Crystal  Space group  Functional  Remark  Calculated band gap Eg [eV]
NH4RbSO4  Pnma  HSE06  -  7.05
Cs2CdFe(CN)6  Fm-3m, No. 225  HSE06  -  5.71
MnCo4Ga3  Pmmm, No. 47  r²SCAN  -  0.00
CaZnTi2O6  C2/c, No. 15  r²SCAN  -  3.87
CuSc5S4  C2/m, No. 12  HSE06  -  0.00
LiScI4  C2/m  r2SCAN+rVV10  -  1.81
Sc4SeS3  Pm-3m, No. 221  HSE06  -  0.00
LiPaGeS4  Imma, No. 74  HSE06  -  1.72
NiGeTeO6  P-31c, No. 163  HSE06  -  4.05
Cs2NiF5  P4/mmm, No. 123  HSE06  -  3.67
Cs3Pb2Cl7  I4/mmm, No. 139  HSE06  -  3.10
Ba3LuCrS6  R-3c  HSE06  -  2.93
SrCdSn  P63mc, No. 186  HSE06  -  0.00
Fr2UF7  C2/c  HSE06  -  3.49
Na3Tm2BiTe6  C2/m, No. 12  r2SCAN+rVV10  4f levels left out  2.25
C10H11BrO  P21, No. 4  HSE06  -  5.27
Ca2Ag3F7  Cmc21, No. 36  HSE06  -  3.30
K2SnTeO6  R3, No. 146  HSE06  -  4.39
SrPb2MnBr8  P2/m, No. 10  HSE06  -  3.87
Sr10FeRu4O20  I4/m, No. 87  HSE06  -  0.30
NiTeO4  Imma, No. 74  HSE06  -  2.82
Y2Pt3Ga9  C2/c, No. 15  r²SCAN  -  0.00
Ba4VN4  P-1, No. 2  HSE06  -  0.37
K2InGaF6  R-3, No. 148  r²SCAN  -  3.82